Calculated properties

SrAuIn6 in P4/mmm; the bands' velocities (r2SCAN, with PBEsol's spin-orbit correction); unscreened plasma frequency (r2SCAN, spin-orbit corrected where applicable): 4.84 eV
CrNiAs2 in P-3m1, #164; r²SCAN; density ρ: 7.04 g/cm³; energy relative to competing phases: 57 meV/atom; cohesive energy (E_coh): 3.76 eV/atom; electronic density of states at the Fermi level N(EF): 0.67 per eV per atom
InNbO2F2 in Pca21, #29; HSE; calculated energy gap: 3.11 eV
Hf4CN3 in Pmmm, #47, start: r²SCAN; G0W0 from r2SCAN; hot-electron lifetime at 2 eV (G0W0): 8.7 fs; electron IMFP at 2 eV (G0W0): 7.8 nm; G0W0 hole lifetime at 2 eV: 9.4 fs; hole λ_inel (2 eV, G₀W₀): 7.8 nm; electron IMFP at 5 eV (G0W0): 1.3 nm
Hg5S4O14 in P-1; HSE; calculated Eg^dir: 3.57 eV; calculated band gap with SOC: 3.49 eV
K8LiTe in P3m1, #156; r²SCAN; compression modulus: 5 GPa
rhombohedral Al4C3 in R-3m; a thermal average over PBEsol's bands (fitted to HSE06's) (remark: not converged); m*h,cond (HSE06 bands): 2.324 m_0
CaPdSi3 in I4mm; GGA-PBEsol; density ρ: 4.43 g/cm³; energy relative to competing phases: -10 meV/atom; electronic density of states at the Fermi level N(EF): 0.31 per eV per atom
ZnIn2As2I2 in Pmn21, #31; HSE; calculated energy gap: 0.90 eV
HgWMoSe4 in P21/m; r2SCAN+rVV10; cell volume per atom: 21.8 A^3/atom
Sr7LaSi16 in Cmmm, #65; r2SCAN+rVV10; E_form: -0.42 eV/atom
MgAgB in P-3m1, #164, spin-orbit: if heavy; linear response in r2SCAN; λep: 0.37
Cu4Mn13Al11Te32 in P-4; a learned potential, quasi-harmonic to first order, on a structure that the potential relaxed and DFT didn't; MLIP-predicted c-axis CTE at 300 K: 1.5 ppm/K
Sn5Bi6 in R-3m, #166; r²SCAN; magnetic moment per atom: 0.00 Bohr magnetons per atom
MgAl2Si2 in P-3m1; r²SCAN; E_form: -0.02 eV/atom
Co8Ir in I4/mmm, #139; r²SCAN; magnetic moment per atom: 1.78 Bohr magnetons per atom
AlTi4N5 in P3m1, #156, wavelength: 800, thickness: 10; r²SCAN; minimum plasma energy over polarizations: 0.00 eV; ratio of the second-largest to the largest principal plasma energy: 1; power reflection coefficient at 800 nm: 91 %; localized surface plasmon resonance quality factor −ε1/ε2 at 800 nm: 5.01; CIE L*: 79; red–green coordinate a*: 8
KLuW2O8 in C2/c; r2SCAN, of the electrons alone, at long wavelengths; double refraction: 0.085; index of refraction: 2.035; vs experiment: refractive index 2.03 (monoclinic I2/c, at 1000 nm, middle principal value)
Mg3Ta3W2Au4 in P4/mmm, #123, spin-orbit: if heavy; the Boltzmann equation for a metal (on r2SCAN's electron-phonon coupling, with PBEsol's spin-orbit correction); intrinsic (phonon-limited) resistivity ρe-ph at T = 300 K (r²SCAN plus SOC correction, if any): 25.14 μΩ-cm; phonon-limited resistivity along the most conductive direction at 300 K: 18.42 μΩ-cm; resistivity anisotropy ρ_max/ρ_min: 5.04; electron mean free path λ at 300 K (r2SCAN, with any SOC correction): 7.8 nm; Drude relaxation time at 300 K (r2SCAN, with any spin-orbit correction): 9.5 fs; line resistivity at 8 nm linewidth and 300 K (square cross-section, r2SCAN with any spin-orbit coupling correction): 28.7 μΩ-cm
Sc25Pt4Au21Sn21Sb4 in R3m, #160; r2SCAN+rVV10; E_form: -0.92 eV/atom
MgZnS2 in P-4m2; HSE; cell volume per atom: 21.3 A^3/atom
TiVAl4B12 in P6/mmm; r²SCAN; cell volume per atom: 8.3 A^3/atom
Hf3GeO8 in I-42m, #121; r²SCAN; compression modulus: 229 GPa
Au3Si4P4H in P3m1, #156; r2SCAN, with independent particles; imaginary part of the film's refractive index at 248 nm: 2.62; thin-film refractive index (n) at λ = 248 nm: 2.61